formula  space group  case  functional  remark  result
Ni1 Pt3 Si4  I4mm  neutral platinum monovacancy (6-fold site), 32-site supercell  r2SCAN  -  density of states within about 0.4 eV of the Fermi energy 0.246 states/eV per atom
N5 Ti3 Zr2  R-3m  neutral titanium monovacancy (site 1 of 2), 40-site supercell  r²SCAN+D3(BJ)  -  density of states within about 0.4 eV of the Fermi energy 0.349 states/eV per atom
Al2 B4 N3 P3  C2  -  r2SCAN  doubtful  density of states within about 0.4 eV of the Fermi energy 0.176 states/eV per atom
As1 Fe4 P1  P4mm  germanium substituting for arsenic, 1 of 4 replaced  PBE  not the ground state  density of states within about 0.4 eV of the Fermi energy 0.999 states/eV per atom; net spin magnetization integrated over the cell 25.04 μB; largest atomic spin magnetic moment 2.216 μB